r2SCAN + spin-orbit coupling predicts that Tl4As2O7 [P-3m1] has a spin-orbit-induced spin splitting in the valence band of 0.00 meV, a spin-splitting coefficient α_VB of 0.00 eV Å, a spin-splitting energy ΔE (CB) of 0.00 meV and a conduction band spin splitting parameter α_c of 0.00 eV Å.
r2SCAN + spin-orbit coupling predicts that NiZrSnS3 [P21/m] has a spin-orbit-induced spin splitting in the valence band of 0.00 meV, a spin-splitting coefficient α_VB of 0.00 eV Å, a spin-splitting energy ΔE (CB) of 0.00 meV and a conduction band spin splitting parameter α_c of 0.00 eV Å.
r2SCAN + spin-orbit coupling predicts that K₃In₃SnBr₈ (potassium indium tin bromide) [#166] has a spin-orbit-induced spin splitting in the valence band of 0.00 meV, a spin-splitting coefficient α_VB of 0.00 eV Å, a spin-splitting energy ΔE (CB) of 0.00 meV and a conduction band spin splitting parameter α_c of 0.00 eV Å.
r2SCAN + spin-orbit coupling gives ScCuCaTeS₂ [#63] a spin-orbit-induced spin splitting in the valence band of 0.00 meV, a spin-splitting coefficient α_VB of 0.00 eV Å, a spin-splitting energy ΔE (CB) of 0.00 meV and a conduction band spin splitting parameter α_c of 0.00 eV Å.
r2SCAN + spin-orbit coupling predicts that Zr₃Ni₃As₄ (zirconium nickel arsenide) [#220] has a spin-orbit-induced spin splitting in the valence band of 34 meV and a spin-splitting energy ΔE (CB) of 0.00 meV.
r2SCAN + spin-orbit coupling predicts that Na₂HAsO₄ [#4] has a spin-orbit-induced spin splitting in the valence band of 0.00 meV and a spin-splitting energy ΔE (CB) of 0.00 meV.
r2SCAN + spin-orbit coupling gives Ag₂CdSnSe₄ (silver cadmium tin selenide) [#121] a spin-orbit-induced spin splitting in the valence band of 2 meV, a spin-splitting coefficient α_VB of 0.39 eV Å, a spin-splitting energy ΔE (CB) of 2 meV and a conduction band spin splitting parameter α_c of 0.52 eV Å.
r2SCAN + spin-orbit coupling gives Na₁₀CaSi₁₂ (sodium calcium silicide) [#217] a spin-orbit-induced spin splitting in the valence band of 0.00 meV and a spin-splitting energy ΔE (CB) of 0.00 meV.
r2SCAN + spin-orbit coupling predicts that Rb₃Be₂PaO₆ (rubidium beryllium protactinium oxide) [#164] has a spin-orbit-induced spin splitting in the valence band of 0.00 meV, a spin-splitting coefficient α_VB of 0.00 eV Å, a spin-splitting energy ΔE (CB) of 0.00 meV and a conduction band spin splitting parameter α_c of 0.00 eV Å.
r2SCAN + spin-orbit coupling predicts that BaTeCl₆ [#12] has a spin-orbit-induced spin splitting in the valence band of 0.00 meV, a spin-splitting coefficient α_VB of 0.00 eV Å, a spin-splitting energy ΔE (CB) of 0.00 meV and a conduction band spin splitting parameter α_c of 0.00 eV Å.
r2SCAN + spin-orbit coupling gives RbNaTl₂Cl₈ (rubidium sodium thallium chloride) [#82] a spin-orbit-induced spin splitting in the valence band of 0.00 meV and a spin-splitting energy ΔE (CB) of 0.00 meV.
r2SCAN + spin-orbit coupling gives BaCaHgSb₂ (barium calcium mercury antimonide) [#36] a spin-orbit-induced spin splitting in the valence band of 9 meV, a spin-splitting coefficient α_VB of 0.33 eV Å, a spin-splitting energy ΔE (CB) of 0.00 meV and a conduction band spin splitting parameter α_c of 0.25 eV Å.
r2SCAN + spin-orbit coupling gives C28H26Cu2N6S4 [P-1] a spin-orbit-induced spin splitting in the valence band of 0.00 meV, a spin-splitting coefficient α_VB of 0.00 eV Å, a spin-splitting energy ΔE (CB) of 0.00 meV and a conduction band spin splitting parameter α_c of 0.00 eV Å.
r2SCAN + spin-orbit coupling predicts that Ba₃SnTa₂O₉ (barium tin tantalum oxide) [#164] has a spin-orbit-induced spin splitting in the valence band of 0.00 meV, a spin-splitting coefficient α_VB of 0.00 eV Å, a spin-splitting energy ΔE (CB) of 0.00 meV and a conduction band spin splitting parameter α_c of 0.00 eV Å.
r2SCAN + spin-orbit coupling predicts that Ba₂SrGa₂O₆ (barium strontium gallium oxide) [#139] has a spin-orbit-induced spin splitting in the valence band of 0.00 meV, a spin-splitting coefficient α_VB of 0.00 eV Å, a spin-splitting energy ΔE (CB) of 0.00 meV and a conduction band spin splitting parameter α_c of 0.00 eV Å.
r2SCAN + spin-orbit coupling gives TlNpO₄ (thallium neptunium oxide) [#15] a spin-orbit-induced spin splitting in the valence band of 0.00 meV, a spin-splitting coefficient α_VB of 0.00 eV Å, a spin-splitting energy ΔE (CB) of 0.00 meV and a conduction band spin splitting parameter α_c of 0.00 eV Å.
r2SCAN + spin-orbit coupling predicts that calcium imide (CaNH) [#62] has a spin-orbit-induced spin splitting in the valence band of 0.00 meV, a spin-splitting coefficient α_VB of 0.00 eV Å, a spin-splitting energy ΔE (CB) of 0.00 meV and a conduction band spin splitting parameter α_c of 0.00 eV Å.
r2SCAN + spin-orbit coupling predicts that AgGaO₅Se [#15] has a spin-orbit-induced spin splitting in the valence band of 0.00 meV, a spin-splitting coefficient α_VB of 0.00 eV Å, a spin-splitting energy ΔE (CB) of 0.00 meV and a conduction band spin splitting parameter α_c of 0.00 eV Å.
r2SCAN + spin-orbit coupling predicts that cesium trifluoromethoxide (CsCOF₃) [#14] has a spin-orbit-induced spin splitting in the valence band of 0.00 meV, a spin-splitting coefficient α_VB of 0.00 eV Å, a spin-splitting energy ΔE (CB) of 0.00 meV and a conduction band spin splitting parameter α_c of 0.00 eV Å.
r2SCAN + spin-orbit coupling gives RbHgAlF₆ (rubidium mercury aluminum fluoride) [#149] a spin-orbit-induced spin splitting in the valence band of 16 meV and a spin-splitting energy ΔE (CB) of 0.00 meV.
r2SCAN + spin-orbit coupling gives K₅TlCl₆ (potassium thallium chloride) [#12] a spin-orbit-induced spin splitting in the valence band of 0.00 meV, a spin-splitting coefficient α_VB of 0.00 eV Å, a spin-splitting energy ΔE (CB) of 0.00 meV and a conduction band spin splitting parameter α_c of 0.00 eV Å.
r2SCAN + spin-orbit coupling predicts that SrPbCr₂O₈ (strontium lead chromium oxide) [#164] has a spin-orbit-induced spin splitting in the valence band of 0.00 meV, a spin-splitting coefficient α_VB of 0.00 eV Å, a spin-splitting energy ΔE (CB) of 0.00 meV and a conduction band spin splitting parameter α_c of 0.00 eV Å.
r2SCAN + spin-orbit coupling gives Fr₂LiH₃ (francium lithium hydride) [#63] a spin-orbit-induced spin splitting in the valence band of 0.00 meV, a spin-splitting coefficient α_VB of 0.00 eV Å, a spin-splitting energy ΔE (CB) of 0.00 meV and a conduction band spin splitting parameter α_c of 0.00 eV Å.
r2SCAN + spin-orbit coupling gives Sn₂CdS₂Br₂ [#12] a spin-orbit-induced spin splitting in the valence band of 0.00 meV, a spin-splitting coefficient α_VB of 0.00 eV Å, a spin-splitting energy ΔE (CB) of 0.00 meV and a conduction band spin splitting parameter α_c of 0.00 eV Å.
r2SCAN + spin-orbit coupling gives Cs₂Se₂ (cesium selenide) [#55] a spin-orbit-induced spin splitting in the valence band of 0.00 meV, a spin-splitting coefficient α_VB of 0.00 eV Å, a spin-splitting energy ΔE (CB) of 0.00 meV and a conduction band spin splitting parameter α_c of 0.00 eV Å.
r2SCAN + spin-orbit coupling gives C30H18N6O4S12 [P-1] a spin-orbit-induced spin splitting in the valence band of 0.00 meV, a spin-splitting coefficient α_VB of 0.00 eV Å, a spin-splitting energy ΔE (CB) of 0.00 meV and a conduction band spin splitting parameter α_c of 0.00 eV Å.
r2SCAN + spin-orbit coupling predicts that SrSe₄Br₆ [#2] has a spin-orbit-induced spin splitting in the valence band of 0.00 meV, a spin-splitting coefficient α_VB of 0.00 eV Å, a spin-splitting energy ΔE (CB) of 0.00 meV and a conduction band spin splitting parameter α_c of 0.00 eV Å.
r2SCAN + spin-orbit coupling predicts that SrAs₂O₄ [#5] has a spin-orbit-induced spin splitting in the valence band of 0.00 meV and a spin-splitting energy ΔE (CB) of 0.00 meV.
r2SCAN + spin-orbit coupling gives Ba₂MgP₂ (barium magnesium phosphide) [#72] a spin-orbit-induced spin splitting in the valence band of 0.00 meV, a spin-splitting coefficient α_VB of 0.00 eV Å, a spin-splitting energy ΔE (CB) of 0.00 meV and a conduction band spin splitting parameter α_c of 0.00 eV Å.
r2SCAN + spin-orbit coupling gives Y3AlTe6 [Cmc21] a spin-orbit-induced spin splitting in the valence band of 0.00 meV, a spin-splitting energy ΔE (CB) of 0.00 meV and a conduction band spin splitting parameter α_c of 0.07 eV Å.
r2SCAN + spin-orbit coupling predicts that CaHgO2 [R-3m] has a spin-orbit-induced spin splitting in the valence band of 0.00 meV, a spin-splitting coefficient α_VB of 0.00 eV Å, a spin-splitting energy ΔE (CB) of 0.00 meV and a conduction band spin splitting parameter α_c of 0.00 eV Å.
r2SCAN + spin-orbit coupling predicts that CsYSeO₃Cl₂ [#14] has a spin-orbit-induced spin splitting in the valence band of 0.00 meV, a spin-splitting coefficient α_VB of 0.00 eV Å, a spin-splitting energy ΔE (CB) of 0.00 meV and a conduction band spin splitting parameter α_c of 0.00 eV Å.